[AM05] tetragonal BaIrSn [P4/nmm]: computed band gap = 0.0 eV
[MACE-MPA-0 (machine-learned potential)] tetragonal Ba2InO3Br [P4/nmm]: C44 = 25.37 GPa, Poisson's ratio (Voigt–Reuss–Hill average) = 0.246, aggregate compressional wave velocity VP = 3.635 km/s, shear sound speed (polycrystalline) = 2.110 km/s, Debye temperature from elastic constants = 251.6 K
[PBEsol+DMFT] tetragonal Fe3Pd5 [P4/mmm]: computed band gap = 0.0 eV
[SevenNet-0 (machine-learned potential)] rhombohedral NbVRu3Si2 [R3m], +3% (0001) biaxial strain, out-of-plane dimension fixed: E_strained − E_unstrained = 31.78 meV per atom, direction-averaged in-plane stress σip (positive for tension) = 10.38 GPa
[SevenNet-0 (machine-learned potential)] wolframite-type NiMoO4 [P2/c], -0.8% uniaxial strain along [010]: E_strained − E_unstrained = 0.282 meV per atom, axial stress under uniaxial loading (tensile positive) = -0.963 GPa
[LDA] rhombohedral CaInAsSe [R3m] (remark: doubtful: the gap is so narrow that the bands may be inverted): conduction-band effective mass = 0.04 m_e
[HSE06] monoclinic In2Ga2BAs5 [Cm], +1% [100] uniaxial strain: computed direct band gap = 0.842 eV, E_strained − E_unstrained = 0.963 meV per atom, axial stress under uniaxial loading (tensile positive) = 1.321 GPa
[r2SCAN+D3(BJ)] rhombohedral ordered Hf0.75Zr0.25S2 [R-3m]: atomic volume = 23 A^3/atom
[r2SCAN] MgScAu4Zn2 [R3m], R3m order with 50% unlike pairs: atomic volume = 17 A^3/atom
[HSE06] tetragonal Sr2ZrO2Se2 [I4/mmm], fixed Sr2ZrO2S2 cell: computed direct band gap = 2.689 eV, median optical transition energy = 7.421 eV
[PBEsol] tetragonal AgCu3Al3 [I4mm]: DOS within ~0.2 eV of EF = 0.209 states/eV per atom
[HSE06] PuGe [Pnma], +1.5% biaxial strain in the (100) plane, other dimensions held: computed band gap = 0.0 eV
[PBEsol] trigonal GaAl4BAs6 [P3m1]: formation energy = -0.2 eV/atom
[PET-MAD-S 1.6+D3(BJ) (machine-learned potential)] InSH [Pm], +1% uniaxial strain along [001] (remark: doubtful): E_strained − E_unstrained = 0.318 meV per atom, axial stress under uniaxial loading (tensile positive) = 0.498 GPa
[SevenNet-0 (machine-learned potential)] cubic Hf6WSi [Pm-3]: atomic volume = 19 A^3/atom
[r2SCAN+D3(BJ)] trigonal Ge3SSe3Te2 [P3m1], (0001) plane strained biaxially by -1.2%: atomic volume = 24 A^3/atom